Simulation summary

The reaction Hf(OtBu)4 → Hf(OtBu)3* + OtBu* (Hf(OtBu)4 = tetrakis(tert-butoxo)hafnium) at a full inhibitor layer of (dimethylamino)trimethylsilane (bound by SiMe3(NMe2) → SiC5H14N* + ½ H2; 1.9 per nm²), less one molecule per cell, on bare Ru(0001) (1.57 nm² cell) was studied in r2SCAN+rVV10 (remark: an unconfirmed saddle), where its reacting Hf-O distance at the transition state equals 3.48 Å and its reacting O-Ru distance at the transition state equals 2.06 Å. Within r2SCAN+rVV10, the reaction [C2H3O2]* + HfCp2Me2 → Me* + [C2H3O2]Hf(C5H5)2Me* (HfCp2Me2 = bis(cyclopentadienyl)dimethylhafnium) at a full inhibitor layer of acetic acid (bound by AcOH + OH* → C2H3O2* + H2O; 6.7 per nm²), less one molecule per cell, on amorphous HfO2 with 6.7 OH/nm² (slab cell with a surface area of 1.19 nm²) (remark: an unconfirmed saddle; one patch of a glass that a learned potential made) is found to have a reacting Hf-O distance at the transition state of 2.16 Å, a shorter active C-Hf distance in the transition state of 2.36 Å and a longer forming-or-breaking C-Hf distance at the TS of 3.15 Å.